Simulation summary

Crystal & Symmetry & Functional & Fe–Ga nearest-neighbor distance [Å] & Zr–Ga nearest-neighbor distance [Å] \\
\hline
ZrFe4Ga8 & I4/mmm & r²SCAN & 2.51 & 2.90 \\